## HfZrO4 [P-1], Be on Zr's site, an ordered alloy
r2SCAN results
remark: this charge state isn't settled
r_min(Be–O), charge state q = +2: 1.58 Å
displacement of Be from the lattice site in charge state +2: 1.12 Å
r_min(Be–O), charge state q = +1: 1.54 Å
displacement of Be from the lattice site in charge state +1: 1.23 Å